We ran r²SCAN+rVV10 on the reaction O-Hf(OMe)3* + H2O + H2O → O-Hf(OH)(OMe)2* + MeOH + H2O (co-reactant's ligand exchange; following O-H* + Hf(OMe)4 → O-Hf(OMe)3* + MeOH; the grafted Hf is bonded to one O and one OH of the surface) on α-cristobalite SiO2(101) with 4.9 Q3 silanols (single Si-OH) per nm² (1.63 nm² supercell) and found that its ZPE correction to the activation barrier, relative to the adsorbed state is -0.16 eV, its ΔE_ZPE of the TS with respect to the separated reactants is 0.08 eV, its zero-point correction to the co-adsorption energy of both molecules before reaction is 0.25 eV and its ΔE_ZPE of the overall reaction, from separated reactants to separated products is 0.05 eV.